Calculations on Mg2SnGeAs4 [I-4] (on the lattice of Cd2SnGeAs4) with DFT-PBEsol yield a lowest ω_opt(Γ) (< 0 if imaginary) of 61.61 cm⁻¹.
With DFT-PBEsol, we obtain for orthorhombic TaAu [Cmme, orthorhombic] a lowest ω_opt(Γ) (< 0 if imaginary) of 45.80 cm⁻¹.
Calculations on rhombohedral In₆NP₄As [R3, rhombohedral] with SevenNet-l3i5+D3(BJ) (machine-learned potential) yield a lowest ω_opt(Γ) (< 0 if imaginary) of 58.26 cm⁻¹.
With hybrid DFT (HSE06), we obtain for V4Co4SiGe3 [P-43m] (at 4 GPa) a lowest ω_opt(Γ) (< 0 if imaginary) of 155.2 cm⁻¹.
With DFT-PBEsol, we obtain for BaCaBi2O4I2 [Amm2] (+3% biaxial strain in the (001) plane, other dimensions held) a lowest ω_opt(Γ) (< 0 if imaginary) of 33.37 cm⁻¹, a ⟨ε∞⟩ of 5.034 and an orientationally averaged refractive index in the long-wavelength limit of 2.244.
Calculations on rhombohedral ordered In₀.₆Al₀.₄P₀.₈Sb₀.₂ [R3m, rhombohedral] with DFT-PBEsol yield a lowest ω_opt(Γ) (< 0 if imaginary) of 28.15 cm⁻¹.
Calculations on tetragonal CaCuAl [I4/mmm, tetragonal] with DFT-PBEsol yield a lowest ω_opt(Γ) (< 0 if imaginary) of 72.83 cm⁻¹.
Calculations on tetragonal SrS₂ [I4/mcm, tetragonal] with DFT (r2SCAN) yield a lowest ω_opt(Γ) (< 0 if imaginary) of 87.30 cm⁻¹, an average κL at 300 K of 4.889 W/(m K), a lattice thermal conductivity perpendicular to the c axis at 300 K of 5.052 W/(m K), a phonon thermal conductivity along the c-axis at 300 K of 4.563 W/(m K) and a Tr(κL)/3 at 300 K with zero isotopic mass variance of 4.921 W/(m K).
With DFT-PBEsol, we obtain for orthorhombic YSF [Pnma, orthorhombic] (-3% biaxial strain in the (001) plane, other dimensions held) a lowest ω_opt(Γ) (< 0 if imaginary) of 43.85 cm⁻¹, a ⟨ε∞⟩ of 4.769 and an orientationally averaged refractive index in the long-wavelength limit of 2.184.
With DFT-PBEsol, we obtain for tetragonal CdGa₂O₄ [P4̄2m, tetragonal] (+1.2% biaxial strain in the (001) plane) a lowest ω_opt(Γ) (< 0 if imaginary) of 87.58 cm⁻¹, a ⟨ε∞⟩ of 4.024 and an orientationally averaged refractive index in the long-wavelength limit of 2.006.
Calculations on Zr4ZnInN2 [P-6m2] with SevenNet-0 (machine-learned potential) yield a lowest ω_opt(Γ) (< 0 if imaginary) of 51.45 cm⁻¹.
Calculations on monoclinic AgAl₆ [C2/m, monoclinic] with DFT-PBEsol yield a lowest ω_opt(Γ) (< 0 if imaginary) of 75.62 cm⁻¹, a λe-ph of 0.489 and an electronic mean free path ℓ at 300 K of 12.35 nm.